* cubic Fr2AgAsCl6 (Fm-3m), -1.2% biaxial strain in the (001) plane: GGA-PBEsol (remark: without LO-TO splitting) top optical phonon 266 cm⁻¹
* tetragonal La-Pb compound LaPb2 (I4_1/amd): MACE-MPA-0 (machine-learned potential) (remark: without LO-TO splitting) top optical phonon 118 cm⁻¹
* orthorhombic Ra3CaO4 (radium calcium oxide) (Cmmm): r²SCAN (remark: without LO-TO splitting) top optical phonon 427 cm⁻¹
* cubic Rb-Cs-Bi compound RbCs2Bi (Fm-3m): PET-OMAD-S (machine-learned potential) (remark: without LO-TO splitting) top optical phonon 66 cm⁻¹
* orthorhombic ordered AlAs0.4Sb0.6 (Imm2): PET-OMat-S (machine-learned potential) (remark: without LO-TO splitting) top optical phonon 337 cm⁻¹
* MgLaYAl (F-43m): HSE (remark: without LO-TO splitting) top optical phonon 219 cm⁻¹
* tetragonal CsAgI2 (cesium silver iodide) (P4/nmm): r²SCAN (remark: without LO-TO splitting) top optical phonon 129 cm⁻¹
* orthorhombic TiWSi2 (titanium tungsten silicide) (Pmn2_1): SevenNet-0 (machine-learned potential) (remark: without LO-TO splitting) top optical phonon 382 cm⁻¹
* tetragonal B5N4P (I-4): PET-MAD-S 1.6+D3(BJ) (machine-learned potential) (remark: without LO-TO splitting) top optical phonon 1101 cm⁻¹
* hexagonal Ni-In-Sn compound Ni3In2Sn (P6/mmm): GGA-PBEsol (remark: without LO-TO splitting) top optical phonon 255 cm⁻¹
* rhombohedral CdGaBiSe (cadmium gallium bismuth selenide) (R3m): GGA-PBEsol (remark: without LO-TO splitting) top optical phonon 215 cm⁻¹
* BaSr2Cd2O5 (C2/m): GGA-PBEsol (remark: without LO-TO splitting) top optical phonon 421 cm⁻¹
* Cd2SeTe (I-42d), at 0.5 GPa: HSE (remark: without LO-TO splitting) top optical phonon 180 cm⁻¹
* orthorhombic LaIBr2 (Cmc2_1), +1% uniaxial strain along [100]: CHGNet 0.3.0+D3(BJ) (machine-learned potential) (remark: doubtful: it relaxed to a cell whose proportions differ from the given one's by over 8%; without LO-TO splitting) top optical phonon 118 cm⁻¹
* monoclinic RbHS (P2_1/m), -1.5% biaxial strain in the (010) plane: r²SCAN+D3(BJ)-ATM (remark: without LO-TO splitting) top optical phonon 2662 cm⁻¹
* La2Ag4ZnIn3 (Amm2), +2.25% shear strain between [100] and [010]: GGA-PBEsol (remark: without LO-TO splitting) top optical phonon 229 cm⁻¹